Computed values

When a Cl substitutional (ClC) in cubic diamond (C) (net spin 1 μB at charge +2 and 2 μB at charge +1) is calculated with DD-r2SCAN (remark: the spin is unsure; such values missed their lab check), the vertical emission energy for radiative capture of an electron by the defect in charge state +2 is 3.61 eV, the optical ionization energy (vertical) for electron detrapping from charge +1 is 4.93 eV, the E_em^vert (h⁺ capture, initial q = +1) is 0.66 eV and the Franck-Condon photoionization energy for hole release from charge +2 is 1.98 eV.
When an Al atom occupying a Si lattice site neighboring a Si-site vacancy (AlSi–VSi) in 4H-SiC (on the hexagonal site of Si and the quasi-cubic site of Si, net spin 2 μB at charge -1 and 3 μB at charge -2) is calculated with r²SCAN (remark: the same atoms are lower as another defect; the spin is unsure; may be a broken-symmetry spin state; the pair isn't bound at some charges; such energies were too low in their lab check), the vertical emission energy for radiative capture of an electron by the defect in charge state -1 is 1.09 eV, the optical ionization energy (vertical) for electron detrapping from charge -2 is 1.52 eV, the E_em^vert (h⁺ capture, initial q = -2) is 1.09 eV and the Franck-Condon photoionization energy for hole release from charge -1 is 1.52 eV.
When an interstitial Ta atom (Taᵢ) in gallium nitride GaN (net spin 1 μB at charge +4 and 0 μB at charge +3, in a metastable form at charge +3) is calculated with HSE06 (remark: the same atoms are lower as another defect; such energies were too low in their lab check), the vertical emission energy for radiative capture of an electron by the defect in charge state +4 is 0.92 eV and the Franck-Condon photoionization energy for hole release from charge +4 is 2.29 eV.
When Ga on Sn's site in rutile SnO2 (space group P42/mnm) (net spin 2 μB at charge +1 and 1 μB at charge 0, in a metastable form at charge 0) is calculated with HSE06 (remark: such energies were too low in their lab check), the vertical emission energy for radiative capture of an electron by the defect in charge state +1 is 1.13 eV and the Franck-Condon photoionization energy for hole release from charge +1 is 1.73 eV.
We ran DD-r2SCAN on a Ga-on-Zn antisite neighboring an In-site vacancy (GaZn–VIn) in monoclinic indium gallium zinc oxide InGaZnO₄ (space group P2/m) (with its cations ordered, on the In site with 6 O neighbours at a mean 2.19 Å, net spin 1 μB at charge -1 and 0 μB at charge -2) (remark: such values missed their lab check) and found that its vertical emission energy for radiative capture of an electron by the defect in charge state -1 is 0.82 eV, its optical ionization energy (vertical) for electron detrapping from charge -2 is 3.30 eV, its E_em^vert (h⁺ capture, initial q = -2) is 0.78 eV and its Franck-Condon photoionization energy for hole release from charge -1 is 3.26 eV.
We ran r²SCAN on a Co atom occupying a Zn lattice site (CoZn) in zinc telluride ZnTe (net spin 3 μB at charge 0 and 2 μB at charge -1) (remark: such energies were too low in their lab check) and found that its vertical emission energy for radiative capture of an electron by the defect in charge state 0 is 0.47 eV, its optical ionization energy (vertical) for electron detrapping from charge -1 is 0.78 eV, its E_em^vert (h⁺ capture, initial q = -1) is 1.03 eV and its Franck-Condon photoionization energy for hole release from charge 0 is 1.33 eV.
We ran HSE06 on a Fe atom occupying a Zn lattice site (FeZn) in zinc selenide ZnSe (net spin 5 μB at charge +1 and 4 μB at charge 0) (remark: such energies were too low in their lab check) and found that its vertical emission energy for radiative capture of an electron by the defect in charge state +1 is 1.86 eV, its optical ionization energy (vertical) for electron detrapping from charge 0 is 2.38 eV and its Franck-Condon photoionization energy for hole release from charge +1 is 0.56 eV.
We ran HSE06 on N on O's site next to N on O's site in monoclinic HfO2 (space group P21/c) (on the O site with 3 Hf neighbours at a mean 2.08 Å and the O site with 3 Hf neighbours at a mean 2.08 Å, net spin 1 μB at charge +3 and 2 μB at charge +2, in a metastable form at charge +3) (remark: it has rearranged away from the named sites; the spin is unsure; such energies were too low in their lab check) and found that its vertical emission energy for radiative capture of an electron by the defect in charge state +3 is 2.44 eV and its optical ionization energy (vertical) for electron detrapping from charge +2 is 5.12 eV.
When Cu on La's site in hexagonal La2O3 (space group P-3m1) (net spin 0 μB at charge 0 and 1 μB at charge -1) is calculated with HSE06 (remark: it has rearranged away from the named sites; such energies were too low in their lab check), the vertical emission energy for radiative capture of an electron by the defect in charge state 0 is 2.45 eV and the optical ionization energy (vertical) for electron detrapping from charge -1 is 4.94 eV.
We ran DD-r2SCAN on interstitial Ag in alpha-Al2O3 (space group R-3c) (net spin 1 μB at charge 0 and 0 μB at charge -1, in a metastable form at charge 0) (remark: one charge is never the lowest (negative U); such values missed their lab check) and found that its vertical emission energy for radiative capture of an electron by the defect in charge state 0 is 0.77 eV, its optical ionization energy (vertical) for electron detrapping from charge -1 is 4.73 eV, its E_em^vert (h⁺ capture, initial q = -1) is 5.42 eV and its Franck-Condon photoionization energy for hole release from charge 0 is 9.38 eV.
We ran r²SCAN on a Si-on-N antisite neighboring an interstitial H atom (Si_N–Hᵢ) in beta-Si₃N₄ (space group P6₃/m) (on the N site with 3 Si neighbours at a mean 1.74 Å, net spin 0 μB at charge +2 and 1 μB at charge +1, in a metastable form at charge +2) (remark: one charge is never the lowest (negative U); the pair isn't bound at some charges; such energies were too low in their lab check) and found that its vertical emission energy for radiative capture of an electron by the defect in charge state +2 is 2.54 eV and its Franck-Condon photoionization energy for hole release from charge +2 is 2.45 eV.
When Ru on Ti's site in rutile TiO2 (space group P42/mnm) (net spin 2 μB at charge 0 and 1 μB at charge -1) is calculated with r²SCAN (remark: depends on the cell's size; such energies were too low in their lab check), the vertical emission energy for radiative capture of an electron by the defect in charge state 0 is 0.11 eV and the optical ionization energy (vertical) for electron detrapping from charge -1 is 1.24 eV.
When an As atom occupying a Zn lattice site (AsZn) in zinc oxide ZnO (net spin 1 μB at charge +2 and 0 μB at charge +1) is calculated with HISS (remark: one charge is never the lowest (negative U); such values missed their lab check), the vertical emission energy for radiative capture of an electron by the defect in charge state +2 is 0.14 eV, the optical ionization energy (vertical) for electron detrapping from charge +1 is 3.36 eV, the E_em^vert (h⁺ capture, initial q = +1) is 0.10 eV and the Franck-Condon photoionization energy for hole release from charge +2 is 3.32 eV.
We ran HSE06 on a Zn atom occupying a Hf lattice site (ZnHf) in tetragonal HfSiO₄ (space group I4₁/amd) (net spin 2 μB at charge +2 and 1 μB at charge +1) (remark: the same atoms are lower as another defect; such energies were too low in their lab check) and found that its vertical emission energy for radiative capture of an electron by the defect in charge state +2 is 5.84 eV and its Franck-Condon photoionization energy for hole release from charge +2 is 1.40 eV.
When a Pt atom occupying a Zr lattice site (PtZr) in monoclinic ZrO₂ (net spin 0 μB at charge 0 and 1 μB at charge -1) is calculated with HISS (remark: one charge is never the lowest (negative U); such values missed their lab check), the vertical emission energy for radiative capture of an electron by the defect in charge state 0 is 0.72 eV and the optical ionization energy (vertical) for electron detrapping from charge -1 is 3.98 eV.
When an In substitutional neighboring a Pt substitutional (InSi–PtSi) in Si (net spin 0 μB at charge +1 and 1 μB at charge 0) is calculated with HISS (remark: such values missed their lab check), the vertical emission energy for radiative capture of an electron by the defect in charge state +1 is 0.76 eV, the optical ionization energy (vertical) for electron detrapping from charge 0 is 1.10 eV, the E_em^vert (h⁺ capture, initial q = 0) is 0.32 eV and the Franck-Condon photoionization energy for hole release from charge +1 is 0.66 eV.